{"compound": "chalcopyrite magnesium silicon arsenide", "system": "calcium on the magnesium site (CaMg), 1 in 16", "method": "r2SCAN meta-GGA", "a [Å]": 5.961, "c [Å]": 10.62, "doped-site bond distance d_avg, averaged over the 4 nearest neighbours [Å]": 2.805, "per-atom volume change ΔV/V0 [%]": 0.802}
{"compound": "fergusonite gadolinium orthotantalate", "space_group": "C2/c", "system": "zirconium on the gadolinium site (ZrGd), 1 in 4", "method": "DFT (PBEsol)", "net μ_spin per cell [μ_B]": 20.04, "maximum local spin moment [μ_B]": 6.806}
{"compound": "Sb5 Ti11", "space_group": "C2", "method": "r2SCAN meta-GGA", "DOS within ~0.4 eV of EF [states/eV per atom]": 0.944}
{"compound": "Ag2 W5", "space_group": "C2/m", "system": "(110) face, 8.7 Å film", "method": "r2SCAN meta-GGA", "work function Φ [eV]": 4.6}
{"compound": "Tc2P3", "space_group": "C2/m", "system": "(100) surface, 15.3 Å film", "method": "HSE06 hybrid DFT", "work function Φ [eV]": 5.2}
{"compound": "Pt7 Sc3 Si4", "space_group": "P-1", "system": "niobium on the scandium site (NbSc) (16-fold site), 1 in 6", "method": "r2SCAN+rVV10+SOC", "DOS within ~0.4 eV of EF [states/eV per atom]": 0.461}
{"compound": "Ag1 K2 Sb1", "space_group": "Cmcm", "method": "DD-RSH-CAM", "theoretical Eg [eV]": 1.9}
{"compound": "ordered W0.2Mo0.8Se2", "space_group": "Cm", "method": "r2SCAN+D3(BJ)", "orientationally averaged effective hole mass (harmonic average) [m_e]": 0.880}
{"compound": "Pt9 Sc2 Y1", "space_group": "P4/mmm", "system": "manganese on the scandium site (MnSc), 1 in 4", "method": "r2SCAN meta-GGA", "DOS within ~0.4 eV of EF [states/eV per atom]": 0.667, "spin polarization near the Fermi level [%]": 4.45, "net μ_spin per cell [μ_B]": 4.949, "maximum local spin moment [μ_B]": 4.275}
{"compound": "Sr2Ga3", "space_group": "C2/c", "method": "DFT (PBEsol)", "DOS within ~0.4 eV of EF [states/eV per atom]": 0.615}
{"compound": "Br6 Cs1 Sb1 Sn1", "space_group": "P312", "system": "(11-20) face, 11.2 Å film", "method": "DFT (PBEsol)", "theoretical minimum direct band gap [eV]": 2.256}
{"compound": "C2 Cr1 Ta1 V1", "space_group": "R3m", "system": "(11-20) face, 8.9 Å film", "method": "WC", "net magnetization [Bohr magnetons per atom]": 0.1}
{"compound": "Au2 Zr1", "space_group": "I4/mmm", "system": "(100) face, 8.9 Å film", "method": "DFT (PBEsol)", "surface energy per unit area [J m⁻²]": 2.0}
{"compound": "Hf1 Nb2 Ta2", "space_group": "R-3m", "system": "neutral niobium-site vacancy (VNb), 35-atom cell", "method": "DFT (PBEsol)", "DOS within ~0.4 eV of EF [states/eV per atom]": 1.242}
{"compound": "SrHgPb", "space_group": "Cmc21", "system": "La substituting for Sr, 1 in 8", "method": "r2SCAN+SOC", "DOS within ~0.4 eV of EF [states/eV per atom]": 0.332}
{"compound": "CrBr2", "space_group": "P42/mnm", "system": "(001) surface, 3.7 Å film", "method": "HISS", "maximum local spin moment [μ_B]": 3.727}